First-principles data

DFT (r2SCAN) predicts that Ta3VZr4C4N4 (space group P3m1) has a density of states within about 0.4 eV of the Fermi level of 0.436 states/eV per atom and a spin polarisation near the Fermi level of 17.93 %. DFT (PBEsol) predicts that Sn incorporated on the Mo sublattice (site 1 of 2) in MoTaN2 (space group P-3m1) (1 out of 8) has a density of states within about 0.4 eV of the Fermi level of 0.411 states/eV per atom. DFT (r2SCAN) predicts that As incorporated on the Si sublattice (next to 5 Si and 5 W) in W3TaSi8 (space group Fmmm) (1 out of 16) has a density of states within about 0.4 eV of the Fermi level of 0.186 states/eV per atom. PBE+D3(BJ) gives a neutral S vacancy (site 1 of 3) in ZrHfS3Te (space group P3m1) (supercell of 24 atoms) a density of states within about 0.4 eV of the Fermi level of 0.412 states/eV per atom. RPBE predicts that Al incorporated on the C sublattice in Si7C (space group R3) (1 out of 4) has a density of states within about 0.4 eV of the Fermi level of 0.164 states/eV per atom. DFT (PBEsol) gives Zr3NbC4 (space group R-3m) a density of states within about 0.4 eV of the Fermi level of 0.249 states/eV per atom. vdW-DF predicts that FeLiP (space group P4/nmm) has a density of states within about 0.4 eV of the Fermi level of 0.558 states/eV per atom. DFT (r2SCAN) gives Ni incorporated on the Cu sublattice in pyrite-type copper diselenide (1 out of 8) a density of states within about 0.4 eV of the Fermi level of 0.537 states/eV per atom.